loss of the CH2C(CH)CH2 ligand from adsorbed Ru(CH2C(CH)CH2)(C6H6), giving Ru(C6H6)* + CH2C(CH)CH2*, on Ru(0001) was studied in rev-vdW-DF2 (remark: this method missed its lab check), where its barrier height from the adsorbed reactant to the transition state equals 0.33 eV.
Within r2SCAN with HSE06 band edges, a Si interstitial (Si_i) in cubic Sc2O3 (remark: a lower state may be missing) is found to have a zero-phonon line energy E_ZPL for capture of a hole by the defect with charge 0 of 3.97 eV, a dFC (hole capture, initial charge state 0) of 0.90 eV, a mean phonon energy ħω for hole capture at q = 0 of 71 meV, a lower bound on the HR factor for hole capture at charge 0 of 12.7, a classical nonradiative hole-trapping barrier (defect charge 0 before capture) of 2.62 eV and a 300 K emission peak width (FWHM) for capture of a VBM hole by the 0 charge state of 0.63 eV.
the gas-phase reaction SiH3(NiPr2) + H2O → SiH3(OH) + HNiPr2 was studied in PBE0-D3(BJ) (remark: not checked against measurements), where its ΔrH(298 K) equals -41.0 kJ mol⁻¹ and its reaction entropy at 298 K and 1 bar equals 23 J/(mol K).
An O atom (of a hydroxyl; neighbours Ga at 1.87 Å (which has 4 O), Ga at 1.94 Å (6 O); H at 1.007 Å; 1.01 Å from the defect) at interstitial H (charge +1; as a hydroxyl; nearest metals Ga at 2.3 Å, In at 2.4 Å, Ga at 2.5 Å, Ga at 2.8 Å and In at 3.0 Å) in amorphous 2:1:1 indium-gallium-zinc oxide (1 eV smearing, energy calibration from the experimental ZnO peak position) was studied in LAK with a full core hole on r2SCAN geometries (remark: such values missed their lab check; a learned potential made the glass), where its X-ray absorption onset E_onset at the O K edge (0.25 Mb criterion) equals 534.36 eV, its O K-edge XAS centroid (528–548 eV) equals 540.15 eV, its O K-edge NEXAFS peak position (1st of 2) equals 537.8 eV and its energy position of oxygen K-edge XANES peak 2 of 2 equals 539.6 eV.